Computed values

hybrid DFT (HSE06) predicts that interstitial O near the interface of amorphous HfO2 on amorphous Al2O3 (3.1 Å into the amorphous HfO2 from interface 1, bonded to 2 Hf + 1 O at charge +2, bonded to 3 Hf at charge -2) (remark: one site in one model; a metastable level; the glass itself may hold the carrier; not converged with the cell's size; this method missed its lab check; includes rebonding) has a vertical transition level relative to the a-HfO₂ valence band maximum, q = +2 → +1 of 5.40 eV, a Franck-Condon relaxation energy in charge state +1 after the vertical transition from +2 of 4.46 eV and a total mass-weighted displacement, +2/+1 of 16.5 amu^½ Å.